First-principles data

Crystal & System & Functional & Valence band maximum of the slab relative to vacuum [eV] & Lowest empty electronic level of the slab, measured from vacuum [eV] \\
\hline
monolayer MoS$_{2}$ with O_S substitutions at a density of 5.7 nm⁻² & 1.40 nm² surface cell & r2SCAN+rVV10 & -6.11 & -5.27 \\